First-principles data

According to r²SCAN + SOC, n-type carriers in FeOCl-type ZrNI has a S at carrier concentration 1e+18 cm⁻³ and T = 900 K of -573 μV/K, a S at carrier concentration 1e+19 cm⁻³ and T = 900 K of -374 μV/K and a S at carrier concentration 1e+20 cm⁻³ and T = 900 K of -178 μV/K.
At the r²SCAN + SOC level, electrons in Ba2Ca2BiSbS (I4mm) (remark: The undoped crystal's own electrons and holes change the coefficient by 10 μV/K or more up to 10¹⁸ per cm³ at 600 K and up to 10¹⁹ at 900 K, and the second set's often at heavier doping and lower temperature too. Those values hang on the gap, and on giving electrons and holes the same relaxation time. r2SCAN usually makes a gap too narrow. HSE06 gives these bands a gap of 0.56 eV) shows a S at carrier concentration 1e+18 cm⁻³ and T = 900 K of -88 μV/K, a S at carrier concentration 1e+19 cm⁻³ and T = 900 K of -258 μV/K and a S at carrier concentration 1e+20 cm⁻³ and T = 900 K of -146 μV/K.